First-principles data

Q: What does GGA-PBEsol give for La3AgN3 (space group P4/mmm)?
A: The energy of formation is -1.1 eV/atom.